First-principles data

SnGe2Se3 [P21/m] by r2SCAN+rVV10 -> electrons per atom (filled shells, Sn 5s) 1.7, band centre from the valence band top (filled shells, Sn 5s) -6.53 eV, electrons per atom (filled shells, Sn 5p) 2.0, electrons per atom (filled shells, Ge 4s) 1.7, band centre from the valence band top (filled shells, Ge 4s) -7.60 eV, electrons per atom (filled shells, Ge 4p) 2.1
Dy2Rh3Ge5 [Ibam] by r2SCAN -> electrons per atom (filled shells, Ge 4p) 2.7, band centre from the Fermi level (filled shells, Ge 4p) -3.73 eV
Pd5Sn [C2/m] by r2SCAN -> electrons per atom (filled shells, Pd 4d) 9.4, band centre from the Fermi level (filled shells, Pd 4d) -2.58 eV, electrons per atom (filled shells, Sn 5s) 1.3, band centre from the Fermi level (filled shells, Sn 5s) -8.15 eV, electrons per atom (filled shells, Sn 5p) 2.4, band centre from the Fermi level (filled shells, Sn 5p) -4.17 eV
GdCuO3 [R-3c] by r2SCAN -> electrons per atom (filled shells, O 2p) 4.9, band centre from the valence band top (filled shells, O 2p) -3.01 eV